DFT results

* a-In-Zn-O (cation ratio In:Zn = 1:1), O atom (of a hydroxyl; neighbours Zn at 1.98 Å (which has 4 O), In at 2.15 Å (5 O), Zn at 2.20 Å (4 O); H at 1.004 Å; 1.0 Å from the defect) at interstitial H (charge +1; as a hydroxyl; nearest metals Zn at 2.5 Å, Zn at 2.5 Å, In at 2.6 Å, Zn at 2.9 Å and Zn at 2.9 Å): LAK with a full core hole on r2SCAN geometries (remark: such values missed their lab check; a learned potential made the glass) change in oxygen K-edge X-ray absorption onset energy from that of the same atom without the defect 2.37 eV, defect-induced shift of the same atom's O K-edge absorption centroid 0.93 eV
* amorphous In-Ga-Zn oxide (In:Ga:Zn = 2:1:1), O atom (of a hydroxyl; neighbours Ga at 1.87 Å (which has 4 O), In at 2.17 Å (6 O); H at 0.983 Å; 0.98 Å from the defect) at interstitial H (charge +1; as a hydroxyl; nearest metals Ga at 2.3 Å, In at 2.6 Å, In at 2.8 Å, Ga at 3.1 Å and In at 3.2 Å): r2SCAN with half a core hole (remark: such values missed their lab check; a learned potential made the glass; includes a lasting rearrangement of the glass) change in oxygen K-edge X-ray absorption onset energy from that of the same atom without the defect 2.84 eV, defect-induced shift of the same atom's O K-edge absorption centroid 1.68 eV
* amorphous InGaZnO4 (a-InGaZnO4), O atom (neighbours Ga at 1.85 Å (which has 4 O), Zn at 1.91 Å (4 O), In at 2.16 Å (5 O); 1.68 Å from the defect) at an O vacancy (charge +2; the missing O was bonded to 1 In, 1 Ga and 2 Zn; nearest metals Zn at 1.9 Å, Ga at 2.0 Å, Zn at 2.4 Å, In at 2.5 Å and Ga at 3.2 Å): r2SCAN with a full core hole (remark: such values missed their lab check; a learned potential made the glass) change in oxygen K-edge X-ray absorption onset energy from that of the same atom without the defect 0.89 eV, defect-induced shift of the same atom's O K-edge absorption centroid 0.42 eV
* a-In-Ga-O (cation ratio In:Ga = 2:1), O atom (of a hydroxyl; neighbours In at 2.20 Å (which has 6 O), In at 2.20 Å (7 O), In at 2.48 Å (6 O); H at 0.989 Å; 0.99 Å from the defect) at interstitial H (charge +1; as a hydroxyl; nearest metals In at 2.5 Å, In at 2.6 Å, Ga at 2.6 Å, In at 3.0 Å and In at 3.3 Å): LAK with a full core hole on r2SCAN geometries (remark: such values missed their lab check; a learned potential made the glass) change in oxygen K-edge X-ray absorption onset energy from that of the same atom without the defect 2.05 eV, defect-induced shift of the same atom's O K-edge absorption centroid 0.78 eV